Calculated properties

Sr₂Ta₂O₇ in Cmc2₁, -1.5% uniaxial deformation along [010]
functional: DFT-r2SCAN
mean electron mass: 0.80 electron masses

In₃Ga₄BN₈ in P3m1
functional: DFT-r2SCAN
mean electron mass: 0.13 electron masses

MgZnO₂ in C2/m, +1.5% (001) biaxial strain
functional: DFT-r2SCAN
mean electron mass: 0.29 electron masses

CdSnO₃ in R3̄c
functional: DFT-PBEsol
mean electron mass: 0.14 electron masses

CFN in Imm2
functional: rVV10
mean electron mass: 0.78 electron masses

CO₂ in P4₂/mnm
functional: optB88-vdW
mean electron mass: 0.77 electron masses

InGeS3 in C2/m, at 0.5 GPa
functional: r2SCAN+D3(BJ)
mean electron mass: 0.31 electron masses

C₈H₁₂O₄ in P1̄, pressure: 8 GPa
functional: rVV10
mean electron mass: 2.76 electron masses

SiI₃F in Pnma, pressure: 4.5 GPa
functional: HSE06+D3(BJ)
remark: doubtful
mean electron mass: 0.63 electron masses

Mg₄ZnS₅ in R3m, +1.5% strain along the [112̄0] axis, no transverse cell relaxation
functional: DFT (LDA)
mean electron mass: 0.23 electron masses

Na₂ZnBr₄ in Cmmm, +1% (001) biaxial strain
functional: DFT-PBEsol
mean electron mass: 0.37 electron masses

O in C2/m, pressure: 1.5 GPa
functional: TASK
remark: doubtful
mean electron mass: 1.78 electron masses

Pb₅CdSe₃Te₃ in P3m1
functional: DFT-HSE06
remark: doubtful
mean electron mass: 0.18 electron masses

Sr₂MnO₃ in C2/c, +2% (001) biaxial strain, out-of-plane dimension fixed
functional: DFT-r2SCAN
remark: not the ground state
mean electron mass: 0.39 electron masses

SbAs₃Te₆ in P2₁/m
functional: DFT-r2SCAN
mean electron mass: 0.22 electron masses

Sr₂AuSbO₆ in C2/m
functional: DFT-PBEsol
remark: doubtful: two programs disagree under PBEsol
mean electron mass: 3.65 electron masses

t-ZrO₂, applied [001]–[110] shear of +1.5%
functional: DFT-PBEsol
mean electron mass: 0.76 electron masses

tetragonal CaTiO3 in I4/mcm, -1.5% uniaxial strain along [001]
functional: DFT-HSE06
remark: doubtful
mean electron mass: 0.75 electron masses

Al₇P₄Sb₃ in R3
functional: mBJ
mean electron mass: 0.36 electron masses

2H-WSe2 in P63/mmc, +2.25% shear strain between [11-20] and [1-100]
functional: DFT (LDA)
remark: doubtful
mean electron mass: 0.50 electron masses

ScGe₃O₆H₃ in R3m, pressure: 6 GPa
functional: GLLB-SC
mean electron mass: 0.77 electron masses

BaSrSn₄O₆ in Amm2
functional: TASK
mean electron mass: 0.27 electron masses

Mg5ZnSe3Te3 in P3m1, +0.75% biaxial strain in the (11-20) plane
functional: DFT-HSE06
mean electron mass: 0.19 electron masses

Mg₂CuAlS₄ in I4̄2m
functional: r2SCAN-L
mean electron mass: 0.26 electron masses